First-principles data

When one impact of a neutral 25 eV Cl atom on pristine monoclinic HfO2(-111) (target at 0 K, bombarded at normal incidence, line of incidence 0.80 Å from O (1.2 Å below the surface) and 1.59 Å from Hf (1.2 Å below), depth zero at the highest host atom, negative on the vacuum side) is calculated with r²SCAN molecular dynamics (remark: one trajectory, not a mean), the instantaneous slab kinetic energy (t = 0.8 fs) is 0.00 eV, the instantaneous slab kinetic energy (t = 6.1 fs) is 0.00 eV, the instantaneous slab kinetic energy (t = 11.5 fs) is 0.02 eV, the instantaneous slab kinetic energy (t = 16.8 fs) is 0.07 eV, the instantaneous slab kinetic energy (t = 22.3 fs) is 0.26 eV and the instantaneous slab kinetic energy (t = 28.8 fs) is 2.84 eV.
We ran r²SCAN molecular dynamics on one impact of a neutral 14.3 eV Xe atom on bare Pt(111) (incident at 45° from the normal, on a line that passes 0.88 Å from Pt at the top and 1.29 Å from Pt at the top, slab at 0 K, depths below the host's highest atom, negative above it) (remark: one trajectory, not a mean) and found that its instantaneous slab kinetic energy (t = 88.2 fs) is 2.60 eV, its instantaneous slab kinetic energy (t = 96.3 fs) is 5.38 eV, its instantaneous slab kinetic energy (t = 142.2 fs) is 4.44 eV, its instantaneous slab kinetic energy (t = 185.2 fs) is 3.36 eV, its instantaneous slab kinetic energy (t = 206.6 fs) is 3.07 eV and its instantaneous slab kinetic energy (t = 249.8 fs) is 2.46 eV.